Calculated properties

Task: estimate the r2SCAN-D4/SMD//B3LYP-D4 result for the aqueous cleavage of the Si-O bond of Si(OSiH3)(OH)2-OSiH3 (a cluster model of SiO2) by H3PO4 (1 further explicit water, etchant at 1 mol/L, a second alternative to the lowest path found, associative path) (remark: this method missed its lab check; a structure keeps a stray imaginary mode).
Answer: effective activation Gibbs energy at 25 °C (maximum rise above the lowest preceding minimum, reactants included) 73.0 kJ mol⁻¹

Task: estimate the ωB97M-V/C-PCM//B3LYP-D4 result for the wet chemical oxidation of the In-P bond in InP (cluster model InCl₂(H₂O)-PH₂) by aqueous Br₂ (3 additional explicit waters, etchant concentration 1 mol L⁻¹, via a stepwise oxidation mechanism, not the lowest route located) (remark: this method missed its lab check; rough, as a constrained structure stands in for a saddle; the metal has fewer neighbors than in many solids, so may react far more easily than its film; the metal may hold too few waters; ωB97M-V's barriers on metals are below measured ones).
Answer: effective activation Gibbs energy at 25 °C (maximum rise above the lowest preceding minimum, reactants included) 23.6 kJ mol⁻¹

Q: What does ωB97M-V/C-PCM//B3LYP-D4 give for the aqueous oxidation of the Si-Si bond of Si(OH)3-Si(SiH3)2GeH3 (a cluster model of SiGe) by peracetic acid (3 further explicit waters, etchant at 1 mol/L, multistep oxidation) (remark: this method missed its lab check)?
A: The effective activation Gibbs energy at 25 °C (maximum rise above the lowest preceding minimum, reactants included) is 78.2 kJ mol⁻¹ and the log10(k_Eyring/s⁻¹) per bond at 25 °C with 1 mol/L etchant is -0.9.

Task: estimate the ωB97M-V/C-PCM//B3LYP-D4 result for the aqueous oxidation of the Si-H bond of Si(SiH3)2(OH)-H (a cluster model of silicon) by H2O2 with HCl (3 further explicit waters, etchant at 1 mol/L, its parts already together, multistep oxidation) (remark: this method missed its lab check).
Answer: effective activation Gibbs energy at 25 °C (maximum rise above the lowest preceding minimum, reactants included) 98.0 kJ mol⁻¹ and per-bond log10 TST rate (rate in s⁻¹) for 1 M preassociated etchant at T = 25 °C -4.4

Task: estimate the ωB97M-V/C-PCM//B3LYP-D4 result for the aqueous reaction Si(NH₂)(OH)₂-NH₂ + F⁻ + NH₄⁺ (Si–N cleavage, silicon nitride cluster model) (associative route in 1 M pre-associated etchant with 3 extra explicit solvent waters, an alternative to the lowest-lying route located) (remark: this method missed its lab check; ωB97M-V's Si-N barriers are far below those from measured etch rates).
Answer: effective activation Gibbs energy at 25 °C (maximum rise above the lowest preceding minimum, reactants included) 57.9 kJ mol⁻¹

Task: estimate the r2SCAN-D4/SMD//B3LYP-D4 result for the aqueous cleavage of the Si-C bond of Si(OH)3-CH3 (a cluster model of a low-k organosilicate) by HF2⁻ (6 further explicit waters, etchant at 1 mol/L, an alternative to the lowest path found, associative path) (remark: this method missed its lab check).
Answer: effective activation Gibbs energy at 25 °C (maximum rise above the lowest preceding minimum, reactants included) 143.6 kJ mol⁻¹

Task: estimate the ωB97M-V/SMD//B3LYP-D4 result for Sn–N bond cleavage in Sn(OH)₃-NHSn(OH)₃ (a cluster model of an oxidized tin nitride surface) by HF₂⁻ in aqueous solution (3 added explicit waters, c(etchant) = 1 mol/L, via initial addition of the new group to the metal) (remark: this method missed its lab check; the metal has fewer neighbors than in many solids, so may react far more easily than its film; the metal may hold too few waters; ωB97M-V's barriers on metals are below measured ones; forms with a further bridge, which can be much lower, were left out).
Answer: effective activation Gibbs energy at 25 °C (maximum rise above the lowest preceding minimum, reactants included) 71.2 kJ mol⁻¹ and log10(k_Eyring/s⁻¹) per bond at 25 °C with 1 mol/L etchant 0.3

Q: What does PBE0-D3(BJ)/SMD//B3LYP-D4 give for the aqueous cleavage of the Si-O bond of Si(OSi(OH)3)F2-OSi(OH)3 (a cluster model of SiO2) by acid hydrolysis with H3O⁺ (plus 3 explicit H2O, etchant conc. 1 M, proceeding associatively) (remark: this method missed its lab check; probably too high, as the hydronium must stay beside the bond)?
A: The effective activation Gibbs energy at 25 °C (maximum rise above the lowest preceding minimum, reactants included) is 78.7 kJ mol⁻¹ and the log10(k_Eyring/s⁻¹) per bond at 25 °C with 1 mol/L etchant is -1.0.

Task: estimate the ωB97M-V/C-PCM//B3LYP-D4 result for the aqueous cleavage of the Ge-H bond of Ge(GeH3)3-H (a cluster model of germanium) by OH⁻ with N(CH3)4⁺ (3 further explicit waters, etchant at 1 mol/L, its parts already together, direct path with no adduct) (remark: this method missed its lab check; ωB97M-V's barriers for Ge and SiGe are far above those from measured etch rates).
Answer: effective activation Gibbs energy at 25 °C (maximum rise above the lowest preceding minimum, reactants included) 120.5 kJ mol⁻¹ and per-bond log10 TST rate (rate in s⁻¹) for 1 M preassociated etchant at T = 25 °C -8.3

Task: estimate the r2SCAN-D4/SMD//B3LYP-D4 result for aqueous H₂O₂ with F⁻ oxidizing the Ge-Ge bond of the germanium model cluster GeH(GeH₃)(OH)-GeH₃ (3 further explicit H2O molecules, [etchant] 1 M, preassociated, alternative path, multistep oxidation pathway) (remark: this method missed its lab check; ωB97M-V's barriers for Ge and SiGe are far above those from measured etch rates).
Answer: effective activation Gibbs energy at 25 °C (maximum rise above the lowest preceding minimum, reactants included) 96.7 kJ mol⁻¹

Task: estimate the PBE0-D3(BJ)/SMD//B3LYP-D4 result for the aqueous cleavage of the Si-O bond of Si(OSiH3)F2-OSiH3 (a cluster model of SiO2) by HF2⁻ (4 further explicit waters, etchant at 1 mol/L, an alternative to the lowest path found, associative path) (remark: this method missed its lab check).
Answer: effective activation Gibbs energy at 25 °C (maximum rise above the lowest preceding minimum, reactants included) 41.9 kJ mol⁻¹

Q: What does r2SCAN-D4/SMD//B3LYP-D4 give for the aqueous cleavage of the Si-O bond of Si(OSiH3)2(O⁻)-OSiH3 (a cluster model of SiO2 in an alkali) by HF with H3O⁺ (3 further explicit waters, etchant at 1 mol/L, its parts already together, associative path) (remark: this method missed its lab check)?
A: The effective activation Gibbs energy at 25 °C (maximum rise above the lowest preceding minimum, reactants included) is 38.2 kJ mol⁻¹ and the per-bond log10 TST rate (rate in s⁻¹) for 1 M preassociated etchant at T = 25 °C is 6.1.

Q: What does ωB97M-V/C-PCM//B3LYP-D4 give for Si-N bond breaking at SiF₂-NH of the SiF₂NH(SiH₂NH) ring, a model cluster for silicon nitride, by HF in the presence of H₃O⁺ in water (microsolvated by 3 additional H2O, c(preassociated etchant) = 1 mol/L, associative path) (remark: this method missed its lab check; rough, as its top isn't a saddle; ωB97M-V's Si-N barriers are far below those from measured etch rates)?
A: The effective activation Gibbs energy at 25 °C (maximum rise above the lowest preceding minimum, reactants included) is 23.9 kJ mol⁻¹ and the per-bond log10 TST rate (rate in s⁻¹) for 1 M preassociated etchant at T = 25 °C is 8.6.

Task: estimate the PBE0-D3(BJ)/SMD//B3LYP-D4 result for the cleavage of the Si–N bond in the silicon nitride model cluster SiH(OH)₂-NHSiH₃ by aqueous HF₂⁻ in the presence of NH₄⁺ (associative route in 1 M pre-associated etchant with 3 extra explicit solvent waters, an alternative to the lowest-lying route located) (remark: this method missed its lab check; ωB97M-V's Si-N barriers are far below those from measured etch rates).
Answer: effective activation Gibbs energy at 25 °C (maximum rise above the lowest preceding minimum, reactants included) 51.8 kJ mol⁻¹

Q: What does ωB97M-V/SMD//B3LYP-D4 give for hydrolytic cleavage of the silicon–nitrogen bond of the SiCN model compound Si(CH₂SiH₃)(OH)₂-NHSiH₃ facilitated by aqueous NH₃ (plus 3 explicit H2O, etchant conc. 1 M, proceeding associatively) (remark: this method missed its lab check; ωB97M-V's Si-N barriers are far below those from measured etch rates)?
A: The effective activation Gibbs energy at 25 °C (maximum rise above the lowest preceding minimum, reactants included) is 76.3 kJ mol⁻¹, the log10(k_Eyring/s⁻¹) per bond at 25 °C with 1 mol/L etchant is -0.6 and the log_10 of the per-bond second-order Eyring rate constant (M⁻¹ s⁻¹) at 25 °C in the dilute limit is -0.6.

Task: estimate the r2SCAN-D4/SMD//B3LYP-D4 result for the aqueous cleavage of the Si-H bond of SiH-H on an edge of a ten-atom cage cut from silicon and capped with H, as on a (100) face (a cluster model of silicon) by water (helped by NH3) (plus 3 explicit H2O, etchant conc. 1 M, proceeding associatively) (remark: this method missed its lab check).
Answer: effective activation Gibbs energy at 25 °C (maximum rise above the lowest preceding minimum, reactants included) 79.4 kJ mol⁻¹ and log10(k_Eyring/s⁻¹) per bond at 25 °C with 1 mol/L etchant -1.1

Q: What does ωB97M-V/C-PCM//B3LYP-D4 give for Hf-O bond breaking by HF(aq) in HfO₂ modeled as a Hf(OH)₃-OHf(OH)₃ cluster (2 addl. explicit H2O, 1 M etchant, alt. path (not lowest found), ligand association at the metal first) (remark: this method missed its lab check; the metal has fewer neighbors than in many solids, so may react far more easily than its film; the metal may hold too few waters; ωB97M-V's barriers on metals are below measured ones; forms with a further bridge, which can be much lower, were left out)?
A: The effective activation Gibbs energy at 25 °C (maximum rise above the lowest preceding minimum, reactants included) is 79.6 kJ mol⁻¹.

Q: What does ωB97M-V/SMD//B3LYP-D4 give for aqueous Si-O hydrolysis of low-k OSG (cluster model Si(CH₃)(OH)₂-OSiH₃) (1 extra explicit H2O, pure water with no added etchant, direct, adduct-free) (remark: this method missed its lab check)?
A: The effective activation Gibbs energy at 25 °C (maximum rise above the lowest preceding minimum, reactants included) is 128.6 kJ mol⁻¹ and the per-bond log10 TST rate (rate in s⁻¹) in water alone at T = 25 °C is -9.7.

Q: What does ωB97M-V/SMD//B3LYP-D4 give for the aqueous cleavage of the Si-Ge bond of Si(OH)-Ge at a corner of a ten-atom cage cut from silicon and capped with H, as on a (111) face, with Si elsewhere (a cluster model of SiGe) by HF (3 further explicit waters, etchant at 1 mol/L, associative path) (remark: this method missed its lab check; rough, as its top isn't a saddle; ωB97M-V's barriers for Ge and SiGe are far above those from measured etch rates)?
A: The effective activation Gibbs energy at 25 °C (maximum rise above the lowest preceding minimum, reactants included) is 64.0 kJ mol⁻¹, the log10(k_Eyring/s⁻¹) per bond at 25 °C with 1 mol/L etchant is 1.6 and the log_10 of the per-bond second-order Eyring rate constant (M⁻¹ s⁻¹) at 25 °C in the dilute limit is 1.6.

Task: estimate the PBE0-D3(BJ)/SMD//B3LYP-D4 result for the aqueous cleavage of the Si-O bond of Si(OSiH3)(OH)2-OH (a cluster model of SiO2) by acid hydrolysis with H3O⁺ (3 further explicit waters, etchant at 1 mol/L, associative path) (remark: this method missed its lab check; probably too high, as the hydronium must stay beside the bond).
Answer: effective activation Gibbs energy at 25 °C (maximum rise above the lowest preceding minimum, reactants included) 69.9 kJ mol⁻¹ and log10(k_Eyring/s⁻¹) per bond at 25 °C with 1 mol/L etchant 0.5

Task: estimate the r2SCAN-D4/SMD//B3LYP-D4 result for HF₂⁻-mediated Zr–O bond scission in the ZrO₂ model cluster Zr(OH)₃-OZr(OH)₃ in water (2 added explicit waters, c(etchant) = 1 mol/L, via initial addition of the new group to the metal) (remark: this method missed its lab check; the metal has fewer neighbors than in many solids, so may react far more easily than its film; the metal may hold too few waters; ωB97M-V's barriers on metals are below measured ones; forms with a further bridge, which can be much lower, were left out).
Answer: effective activation Gibbs energy at 25 °C (maximum rise above the lowest preceding minimum, reactants included) 55.3 kJ mol⁻¹ and log10(k_Eyring/s⁻¹) per bond at 25 °C with 1 mol/L etchant 3.1

Q: What does ωB97M-V/C-PCM//B3LYP-D4 give for the solution-phase oxidation by ClO⁻ of the Si–Si linkage in SiH₂(OH)–SiH₃ (a cluster mimicking silicon, with water as solvent) (3 additional explicit waters, etchant concentration 1 mol L⁻¹, via a stepwise oxidation mechanism, not the lowest route located) (remark: this method missed its lab check; only the oxidant's O transfer was searched, and its Cl transfer may be much faster)?
A: The effective activation Gibbs energy at 25 °C (maximum rise above the lowest preceding minimum, reactants included) is 38.1 kJ mol⁻¹.

Task: estimate the LC-ωPBE-D3(BJ)/SMD//B3LYP-D4 result for the aqueous cleavage of the Si-N bond of Si(CH2SiH3)(OH)2-NHSiH3 (a cluster model of SiCN) by HF with H3PO4 (3 further explicit waters, etchant at 1 mol/L, its parts already together, associative path) (remark: this method missed its lab check; ωB97M-V's Si-N barriers are far below those from measured etch rates).
Answer: effective activation Gibbs energy at 25 °C (maximum rise above the lowest preceding minimum, reactants included) 46.5 kJ mol⁻¹ and per-bond log10 TST rate (rate in s⁻¹) for 1 M preassociated etchant at T = 25 °C 4.6

Task: estimate the DLPNO-CCSD(T)/CBS//B3LYP-D4 plus ωB97M-V/SMD solvation result for HF₂⁻-mediated Ge–Si bond scission in the SiGe model cluster GeH₂(SiH₃)-SiH₃ in water (2 additional explicit water molecules, 1 M etchant, direct pathway without adduct formation) (remark: this method missed its lab check; ωB97M-V's barriers for Ge and SiGe are far above those from measured etch rates).
Answer: effective activation Gibbs energy at 25 °C (maximum rise above the lowest preceding minimum, reactants included) 173.6 kJ mol⁻¹ and log10(k_Eyring/s⁻¹) per bond at 25 °C with 1 mol/L etchant -17.6

Q: What does LC-ωPBE-D3(BJ)/SMD//B3LYP-D4 give for aqueous Si–O scission in a SiF₃-OSi(OH)₃ cluster used to model SiO₂ (H2O as the attacking species, F⁻ as the assisting anion) (3 additional explicit water molecules, 1 M etchant, associative pathway, not the lowest path found) (remark: this method missed its lab check; the vibrations don't confirm a saddle)?
A: The effective activation Gibbs energy at 25 °C (maximum rise above the lowest preceding minimum, reactants included) is 53.1 kJ mol⁻¹.

Q: What does LC-ωPBE-D3(BJ)/SMD//B3LYP-D4 give for H₃O⁺-mediated Hf–O bond hydrolysis in Hf(OH)F₂–OHf(OH)₃ (HfO₂ cluster model) in aqueous solution (reactants plus 3 explicit H2O, etchant conc. 1 M, hydrolysis route) (remark: this method missed its lab check; the metal has fewer neighbors than in many solids, so may react far more easily than its film; the metal may hold too few waters; ωB97M-V's barriers on metals are below measured ones; forms with a further bridge, which can be much lower, were left out)?
A: The effective activation Gibbs energy at 25 °C (maximum rise above the lowest preceding minimum, reactants included) is 69.2 kJ mol⁻¹ and the log10(k_Eyring/s⁻¹) per bond at 25 °C with 1 mol/L etchant is 0.7.

Task: estimate the ωB97M-V/C-PCM//B3LYP-D4 result for Zr-O bond breaking by H₃PO₄(aq) in ZrO₂ modeled as a Zr(OH)₃-OZr(OH)₃ cluster (4 addl. explicit H2O, 1 M etchant, alt. path (not lowest found), ligand association at the metal first) (remark: this method missed its lab check; the metal has fewer neighbors than in many solids, so may react far more easily than its film; the metal may hold too few waters; ωB97M-V's barriers on metals are below measured ones; forms with a further bridge, which can be much lower, were left out).
Answer: effective activation Gibbs energy at 25 °C (maximum rise above the lowest preceding minimum, reactants included) 91.0 kJ mol⁻¹

Q: What does DLPNO-CCSD(T)/CBS//B3LYP-D4 plus ωB97M-V/SMD solvation give for AlCl₂(H₂O)–PH₂ + H2O (aqueous Al–P cleavage, AlP cluster model) (extra explicit H2O: 3, medium: pure water, reaction: hydrolysis) (remark: this method missed its lab check; the metal has fewer neighbors than in many solids, so may react far more easily than its film; the metal may hold too few waters; ωB97M-V's barriers on metals are below measured ones)?
A: The effective activation Gibbs energy at 25 °C (maximum rise above the lowest preceding minimum, reactants included) is 39.6 kJ mol⁻¹ and the per-bond log10 TST rate (rate in s⁻¹) in water alone at T = 25 °C is 5.9.

Task: estimate the DLPNO-CCSD(T)/CBS//B3LYP-D4 plus ωB97M-V/SMD solvation result for the attack of the HO₂⁻ anion on the Si-N bond of the silicon nitride model cluster Si(NH₂)F₂-NHSiH₃ in aqueous solution, cleaving it with the O-O bond of the anion preserved (plus 3 explicit H2O, etchant conc. 1 M, proceeding associatively) (remark: this method missed its lab check; ωB97M-V's Si-N barriers are far below those from measured etch rates).
Answer: effective activation Gibbs energy at 25 °C (maximum rise above the lowest preceding minimum, reactants included) 43.1 kJ mol⁻¹ and log10(k_Eyring/s⁻¹) per bond at 25 °C with 1 mol/L etchant 5.2

Q: What does r2SCAN-D4/SMD//B3LYP-D4 give for the aqueous oxidation of the Si-C bond of Si(OH)2F-CH2SiH3 (a cluster model of SiC or SiCO) by peracetic acid (3 further explicit waters, etchant at 1 mol/L, multistep oxidation) (remark: this method missed its lab check)?
A: The effective activation Gibbs energy at 25 °C (maximum rise above the lowest preceding minimum, reactants included) is 88.4 kJ mol⁻¹ and the log10(k_Eyring/s⁻¹) per bond at 25 °C with 1 mol/L etchant is -2.7.

Task: estimate the r2SCAN-D4/SMD//B3LYP-D4 result for F⁻-induced Si–N bond scission in SiF₃-NHSiH₃ (a cluster representing silicon nitride) in water (6 additional explicit water molecules, 1 M etchant, associative pathway, not the lowest path found) (remark: this method missed its lab check; ωB97M-V's Si-N barriers are far below those from measured etch rates).
Answer: effective activation Gibbs energy at 25 °C (maximum rise above the lowest preceding minimum, reactants included) 23.7 kJ mol⁻¹

Task: estimate the r2SCAN-D4/SMD//B3LYP-D4 result for the aqueous cleavage of the Si-O bond of SiH(CH3)2-OSiH3 (a cluster model of a silylated oxide or low-k film) by acid hydrolysis with H3O⁺ (3 further explicit waters, etchant at 1 mol/L, associative path) (remark: this method missed its lab check; probably too high, as the hydronium must stay beside the bond).
Answer: effective activation Gibbs energy at 25 °C (maximum rise above the lowest preceding minimum, reactants included) 89.0 kJ mol⁻¹ and log10(k_Eyring/s⁻¹) per bond at 25 °C with 1 mol/L etchant -2.8